Computed values

Task: estimate the DFT (PBE) result for substitutional S on the Cl site in RbVCl3 (P6_3/mmc) (with 16.7% sulfur).
Answer: total spin magnetic moment of the cell 5 μB and maximum site-projected spin moment 2.217 μB

Task: estimate the DFT (PBEsol) result for a neutral vacancy on the Fe sublattice in orthorhombic iron ditelluride (simulation box of 24 atoms) (remark: doubtful: the smearing may have much effect on the result).
Answer: total spin magnetic moment of the cell 0.008 μB and maximum site-projected spin moment 0.002 μB

Q: What does r²SCAN+D3(BJ) give for a neutral vacancy on the S sublattice in cesium lithium sulfate (CsLiSO4) (P6_3) (simulation box of 28 atoms)?
A: The total spin magnetic moment of the cell is 6 μB and the maximum site-projected spin moment is 0.986 μB.

Q: What does PW91 give for Mn substituting for Li in Na2LiF3 (P-3m1) (1 in 4) (remark: doubtful: the moment doesn't fit the electron count, so bands are partly filled on this k-mesh)?
A: The total spin magnetic moment of the cell is 4.375 μB and the maximum site-projected spin moment is 4.194 μB.

Task: estimate the DFT (LDA) result for a neutral vacancy on the Ge sublattice (site 1 of 3) in Ge3Si3N8 (Pm) (simulation box of 28 atoms) (remark: doubtful: the moment doesn't fit the electron count, so bands are partly filled on this k-mesh).
Answer: total spin magnetic moment of the cell 3.864 μB and maximum site-projected spin moment 0.693 μB

Task: estimate the rev-vdW-DF2 result for a neutral vacancy on the Hf sublattice in HfZr3O8 (P-4m2) (simulation box of 48 atoms).
Answer: total spin magnetic moment of the cell 4.001 μB and maximum site-projected spin moment 0.536 μB

Task: estimate the DFT (PBEsol) result for a neutral Ba vacancy in Ba2ZrTiO6 (Fm-3m) (40-atom cell) (remark: doubtful).
Answer: total spin magnetic moment of the cell 0.423 μB and maximum site-projected spin moment 0.019 μB

Task: estimate the DFT (LDA) result for substitutional S on the P site in CdPSe3 (R-3) (with 12.5% sulfur) (remark: doubtful: the moment doesn't fit the electron count, so bands are partly filled on this k-mesh).
Answer: total spin magnetic moment of the cell 0.751 μB and maximum site-projected spin moment 0.187 μB

Q: What does DFT (LDA) give for substitutional B on the Si site (site 2 of 2) in HfZrSi2O8 (I-4m2) (with 25% boron)?
A: The total spin magnetic moment of the cell is 1 μB and the maximum site-projected spin moment is 0.133 μB.

Q: What does DFT (PBE) give for substitutional B on the C site in 3C-silicon carbide (on 1 of 27 sublattice sites) (remark: doubtful: the moment doesn't fit the electron count, so bands are partly filled on this k-mesh)?
A: The total spin magnetic moment of the cell is 0.715 μB and the maximum site-projected spin moment is 0.045 μB.

Q: What does DFT (r2SCAN) give for a neutral vacancy on the La sublattice in orthorhombic perovskite lanthanum scandate (simulation box of 40 atoms)?
A: The total spin magnetic moment of the cell is 3 μB and the maximum site-projected spin moment is 0.432 μB.

Task: estimate the DFT (r2SCAN) result for substitutional Zn on the Al site (next to 3 As and 1 P) in Al2PAs (R3m) (on 1 of 16 sublattice sites) (remark: doubtful: the moment doesn't fit the electron count, so bands are partly filled on this k-mesh).
Answer: total spin magnetic moment of the cell 0.555 μB and maximum site-projected spin moment 0.073 μB

Task: estimate the DFT (PBE) result for a neutral Mg antisite on the Si site (site 2 of 2) in Mg4SnSi3N8 (C2) (simulation box of 32 atoms).
Answer: total spin magnetic moment of the cell 1.999 μB and maximum site-projected spin moment 0.245 μB

Q: What does LAK give for Se substituting for Cl in RbCl (R-3m) (under +1% of biaxial strain in the (111) plane, 1 in 16)?
A: The total spin magnetic moment of the cell is 1 μB and the maximum site-projected spin moment is 0.529 μB.

Task: estimate the hybrid DFT (HSE06) result for substitutional Ga on the Si site in beta-silicon nitride (with 16.7% gallium) (remark: doubtful).
Answer: total spin magnetic moment of the cell 0.399 μB and maximum site-projected spin moment 0.201 μB

Task: estimate the DFT (PBEsol) result for a neutral vacancy on the Si sublattice (site 2 of 2) in GeSi3O8 (C2) (simulation box of 24 atoms).
Answer: total spin magnetic moment of the cell 4 μB and maximum site-projected spin moment 0.768 μB

Q: What does DFT (r2SCAN) give for a neutral vacancy on the Ge sublattice in β-germanium nitride (P6_3/m) (simulation box of 42 atoms)?
A: The total spin magnetic moment of the cell is 4 μB and the maximum site-projected spin moment is 0.650 μB.

Q: What does DFT (r2SCAN) give for substitutional Mn on the Hg site (next to 3 S and 1 Te) in Hg3S2Te (P3m1) (on 1 of 12 sublattice sites) (remark: doubtful: the moment doesn't fit the electron count, so bands are partly filled on this k-mesh)?
A: The total spin magnetic moment of the cell is 4.889 μB and the maximum site-projected spin moment is 4.256 μB.

Q: What does r²SCAN+rVV10 give for substitutional S on the Br site in Te6O11Br2 (Cmcm) (on 1 of 4 sublattice sites)?
A: The total spin magnetic moment of the cell is 1 μB and the maximum site-projected spin moment is 0.704 μB.

Task: estimate the AM05 result for substitutional Nb on the Ti site in rutile titanium dioxide (P4_2/mnm) (on 1 of 8 sublattice sites) (remark: doubtful).
Answer: total spin magnetic moment of the cell 0.295 μB and maximum site-projected spin moment 0.050 μB

Task: estimate the DFT (PBEsol) result for a neutral vacancy on the Mg sublattice (site 2 of 4) in CdMg4S5 (Cm) (simulation box of 30 atoms).
Answer: total spin magnetic moment of the cell 1.957 μB and maximum site-projected spin moment 0.263 μB

Task: estimate the DFT (PBEsol) result for a neutral F interstitial defect in Ga3AsN2 (Cmc2_1) (simulation box of 36 atoms).
Answer: total spin magnetic moment of the cell 1 μB and maximum site-projected spin moment 0.206 μB

Task: estimate the DFT (PBEsol) result for substitutional Ca on the K site in KMgP (Cmme) (ε_biaxial = -4.5%, strain plane (110) in the ordered-cell basis, doping level 1/8) (remark: doubtful).
Answer: total spin magnetic moment of the cell 0.259 μB and maximum site-projected spin moment 0.025 μB

Task: estimate the DFT (PBE) result for Li8BC7 (Fmm2) (two solute atoms near each other).
Answer: total spin magnetic moment of the cell 2 μB and maximum site-projected spin moment 0.916 μB

Q: What does DFT (PBE) give for substitutional Ag on the Ni site in Hf2PtNiGe2 (P-4m2) (on 1 of 4 sublattice sites) (remark: doubtful)?
A: The total spin magnetic moment of the cell is 0.155 μB and the maximum site-projected spin moment is 0.016 μB.

Task: estimate the optB86b-vdW+U result for substitutional Cu on the Zn site (site 3 of 4) in MgZn2O3 (P3m1) (with 8.33% copper) (remark: doubtful).
Answer: total spin magnetic moment of the cell 1 μB and maximum site-projected spin moment 0.563 μB

Task: estimate the DFT (LDA) result for a neutral Li vacancy in chalcopyrite LiInTe2 (I-42d) (32-atom cell) (remark: doubtful).
Answer: total spin magnetic moment of the cell 0.012 μB and maximum site-projected spin moment 0.001 μB

Q: What does DFT (PBEsol) give for a neutral Al vacancy in GaAlN2 (P3m1) (36-atom cell) (remark: doubtful: the moment doesn't fit the electron count, so bands are partly filled on this k-mesh)?
A: The total spin magnetic moment of the cell is 0.588 μB and the maximum site-projected spin moment is 0.467 μB.

Task: estimate the DFT (r2SCAN) result for substitutional N on the O site (next to 3 Ni) in Ni3Zn2O8 (P6_3mc) (on 1 of 16 sublattice sites).
Answer: total spin magnetic moment of the cell 0.996 μB and maximum site-projected spin moment 0.420 μB

Task: estimate the PBEsol+U result for substitutional Sn on the Ge site in MgCoGeO4 (Imma) (on 1 of 4 sublattice sites).
Answer: total spin magnetic moment of the cell 0.000 μB and maximum site-projected spin moment 2.697 μB

Task: estimate the DFT (r2SCAN) result for a neutral Cr-on-Mg antisite in MgCr2O4 (I41/amd) (28-atom cell).
Answer: total spin magnetic moment of the cell 4 μB and maximum site-projected spin moment 3.473 μB

Task: estimate the DFT (r2SCAN) result for a neutral vacancy on the Cs sublattice in cesium oxide (Cs2O) (R-3m) (simulation box of 36 atoms).
Answer: total spin magnetic moment of the cell 1 μB and maximum site-projected spin moment 0.205 μB